CCSD(T)//ωB97X-D3(BJ) gives the F⁻ + Sn(OH)₃⁺ ion-pair channel of gas-phase SnF(OH)₃ under electron impact (remark: not checked against measurements) a thermochemical threshold energy at 0 K of 9.61 eV.
PBE0-D3(BJ)//ωB97X-D3(BJ) gives the gas-phase dissociative ionization e⁻ + Zr(NH2)2(NMe2) → Zr(NH2)(NMe2)⁺ + NH2 + 2 e⁻ (remark: not checked against measurements) a thermochemical threshold energy at 0 K of 10.04 eV.
B2GP-PLYP-D3(BJ)//ωB97X-D3(BJ) gives the gas-phase dissociative ionization e⁻ + Pt(OAc) → Pt⁺ + OAc + 2 e⁻ (remark: not checked against measurements; includes a large, rough spin-orbit shift) a thermochemical threshold energy at 0 K of 11.84 eV.
ωB97M-V//ωB97X-D3(BJ) predicts that the process ZnS(g) + e⁻ → Zn⁺(g) + S(g) + 2e⁻ (remark: not checked against measurements) has a thermochemical threshold energy at 0 K of 10.76 eV.
CCSD(T)//ωB97X-D3(BJ) predicts that the gas-phase ion-pair formation e⁻ + Zn(iPr)2 → Zn(iPr)⁻ + iPr⁺ + e⁻ (remark: not checked against measurements) has a thermochemical threshold energy at 0 K of 9.27 eV.
PBE0-D3(BJ)//ωB97X-D3(BJ) predicts that the gas-phase dissociative ionization e⁻ + TiClBr3 → TiClBr2 + Br⁺ + 2 e⁻ (remark: not checked against measurements) has a thermochemical threshold energy at 0 K of 14.90 eV.
B2GP-PLYP-D3(BJ)//ωB97X-D3(BJ) predicts that the Br⁻ + GeI⁺ ion-pair channel of gas-phase GeBrI under electron impact (remark: not checked against measurements) has a thermochemical threshold energy at 0 K of 7.27 eV.
r2SCAN-D4//ωB97X-D3(BJ) predicts that the dissociative attachment process e + WSF₄ → S + WF₄⁻ in the gas phase (remark: not checked against measurements) has a thermochemical threshold energy at 0 K of 3.41 eV.
CCSD(T)//ωB97X-D3(BJ) predicts that the gas-phase dissociative ionization e⁻ + MoF(NH2) → MoF⁺ + NH2 + 2 e⁻ (remark: not checked against measurements) has a thermochemical threshold energy at 0 K of 11.57 eV.
ωB97M-V//ωB97X-D3(BJ) gives the gas-phase electron-impact dissociative ionization e + MoCl₃(NH₂) → MoCl₃⁺ + NH₂ + 2e (remark: not checked against measurements) a thermochemical threshold energy at 0 K of 12.12 eV.
B2GP-PLYP-D3(BJ)//ωB97X-D3(BJ) predicts that the gas-phase dissociative electron attachment e⁻ + CuCl(thf) → CuCl⁻ + THF (thf: tetrahydrofuran) (remark: not checked against measurements) has a thermochemical threshold energy at 0 K of 0.23 eV.
B2GP-PLYP-D3(BJ)//ωB97X-D3(BJ) predicts that the process ZrHCl₃(g) + e⁻ → ZrHCl₂(g) + Cl⁺(g) + 2e⁻ (remark: not checked against measurements) has a thermochemical threshold energy at 0 K of 18.01 eV.
ωB97M-V//ωB97X-D3(BJ) gives the I⁻ + Rh(CO)₃⁺ ion-pair channel of gas-phase RhI(CO)₃ under electron impact (remark: not checked against measurements) a thermochemical threshold energy at 0 K of 7.02 eV.
r2SCAN-D4//ωB97X-D3(BJ) gives the gas-phase dissociative ionization e⁻ + Co(OMe)2 → Co(OMe)⁺ + OCH3 + 2 e⁻ (remark: not checked against measurements) a thermochemical threshold energy at 0 K of 11.42 eV.
CCSD(T)//ωB97X-D3(BJ) predicts that allyl cation formation by electron impact in the gas phase (e + Ga(C3H5) → C3H5⁺ + Ga + 2e) (remark: not checked against measurements) has a thermochemical threshold energy at 0 K of 10.36 eV.
CCSD(T)//ωB97X-D3(BJ) predicts that the gas-phase ion-pair formation e⁻ + ZrCl(OEt) → ZrCl⁺ + OEt⁻ + e⁻ (remark: not checked against measurements; a ground state's spin is unsure) has a thermochemical threshold energy at 0 K of 10.28 eV.
CCSD(T)//ωB97X-D3(BJ) gives the gas-phase electron-impact dissociative ionization e + TiF(OH)₃ → TiF(OH)₂⁺ + OH + 2e (remark: not checked against measurements) a thermochemical threshold energy at 0 K of 12.56 eV.
PBE0-D3(BJ)//ωB97X-D3(BJ) predicts that the gas-phase dissociative ionization e⁻ + FeCpCl(CO)2 → FeCl(CO)2 + Cp⁺ + 2 e⁻ (remark: not checked against measurements; a ground state's spin is unsure) has a thermochemical threshold energy at 0 K of 10.72 eV.
r2SCAN-D4//ωB97X-D3(BJ) gives the gas-phase dissociative ionization e⁻ + ZrCp(NMe2) → ZrCp + NMe2⁺ + 2 e⁻ (remark: not checked against measurements; a ground state's spin is unsure; the ion is taken intact, though it has a lower isomer) a thermochemical threshold energy at 0 K of 12.22 eV.
B2GP-PLYP-D3(BJ)//ωB97X-D3(BJ) gives the dissociative attachment process e + AlH₂Cl → H⁻ + AlHCl in the gas phase (remark: not checked against measurements) a thermochemical threshold energy at 0 K of 2.96 eV.
PBE0-D3(BJ)//ωB97X-D3(BJ) gives the gas-phase ion-pair formation e⁻ + SiCl(OMe)3 → SiCl(OMe)2⁻ + OCH3⁺ (rearranged) + e⁻ (remark: not checked against measurements) a thermochemical threshold energy at 0 K of 10.38 eV.
B2GP-PLYP-D3(BJ)//ωB97X-D3(BJ) predicts that the SnFI⁺ + I + 2e⁻ channel in electron ionization of gaseous SnFI₂ (remark: not checked against measurements) has a thermochemical threshold energy at 0 K of 9.98 eV.
ωB97M-V//ωB97X-D3(BJ) predicts that the gas-phase dissociative electron attachment e⁻ + WCp(CO) → WCp⁻ + CO (remark: not checked against measurements; a ground state's spin is unsure) has a thermochemical threshold energy at 0 K of 1.52 eV.
ωB97M-V//ωB97X-D3(BJ) predicts that the gas-phase dissociative ionization e⁻ + CBr3I → CBr3 + I⁺ + 2 e⁻ has a thermochemical threshold energy at 0 K of 11.93 eV.
r2SCAN-D4//ωB97X-D3(BJ) predicts that the gas-phase dissociative electron attachment e⁻ + BMe2(OCH2CF3) → BMe2⁻ + OCH2CF3 (remark: not checked against measurements) has a thermochemical threshold energy at 0 K of 5.70 eV.
ωB97M-V//ωB97X-D3(BJ) gives the gas-phase dissociative ionization e⁻ + SbBr → Sb + Br⁺ + 2 e⁻ (remark: not checked against measurements) a thermochemical threshold energy at 0 K of 14.29 eV.
PBE0-D3(BJ)//ωB97X-D3(BJ) gives the gas-phase dissociative ionization e⁻ + Rh(SiH3)(CO)3 → Rh(SiH3)(CO)2 + CO⁺ + 2 e⁻ (remark: not checked against measurements) a thermochemical threshold energy at 0 K of 15.43 eV.
r2SCAN-D4//ωB97X-D3(BJ) predicts that the gas-phase dissociative ionization e⁻ + GeMe(OMe) → Ge(OMe)⁺ + CH3 + 2 e⁻ (remark: not checked against measurements) has a thermochemical threshold energy at 0 K of 9.16 eV.
ωB97M-V//ωB97X-D3(BJ) predicts that the gas-phase dissociative ionization e⁻ + Ir(C5Me5)(C2H4)2 → Ir(C5Me5)(C2H4)⁺ + C2H4 + 2 e⁻ (remark: not checked against measurements) has a thermochemical threshold energy at 0 K of 8.24 eV.
ωB97M-V//ωB97X-D3(BJ) gives the gas-phase ion-pair formation e⁻ + Bi(NMe2)3 → Bi(NMe2)2⁺ + NMe2⁻ + e⁻ (remark: not checked against measurements) a thermochemical threshold energy at 0 K of 7.67 eV.
CCSD(T)//ωB97X-D3(BJ) predicts that the Cl⁻ + YHCl⁺ ion-pair channel of gas-phase YHCl₂ under electron impact (remark: not checked against measurements) has a thermochemical threshold energy at 0 K of 8.27 eV.
B2GP-PLYP-D3(BJ)//ωB97X-D3(BJ) predicts that the dissociative attachment process e + Mo(CF₃)Cl₅ → Cl⁻ + Mo(CF₃)Cl₄ in the gas phase (remark: not checked against measurements) has a thermochemical threshold energy at 0 K of -1.77 eV.